DFT results

compound	symmetry	system	functional	remark	result
HfTe2	-	isolated sheet	RPBE+SOC	-	density of states N(E) averaged over approximately EF ± 0.2 eV 0.303 states/eV per atom
PtAl2	#139	-3% (001) biaxial strain, out-of-plane dimension fixed	r2SCAN meta-GGA	without LO-TO splitting	highest-frequency Γ mode without LO–TO splitting 459 1/cm
WMoS4	-	sheet, +0.75% biaxial strain in its plane	DFT-LDA	-	ionization potential 6.08 eV
MnHgSe2	#8	uniaxial [001] strain of +3%	DFT (PBE)	-	largest local spin magnetic moment μ_spin 4.117 Bohr magnetons; E_strained − E_unstrained 3.037 meV/atom; uniaxial stress (+ tensile, − compressive) 1.209 GPa
KYSn2O6	#38	-	r2SCAN meta-GGA	doubtful	mean atomic volume 13.3 Å^3/atom
Co2CuAl2	#166	biaxial ε∥ = -1.2%, (0001) plane	DFT (PBE)	-	mean atomic volume 12.5 Å^3/atom
HfPtSi	#216	biaxial ε∥ = -1%, (110) plane	PBE0@PBE	-	calculated minimum direct band gap 3.237 eV
Sn3SSe5	P3m1	-	DFT-LDA	-	hole effective mass mh* harmonically averaged over directions 0.619 mₑ